Computed values

Calculations on YNb4S8 (No. 194) with DFT-r2SCAN yield a minimum Nb–S interatomic distance of 2.45 Å and a minimum Y–S interatomic distance of 2.72 Å.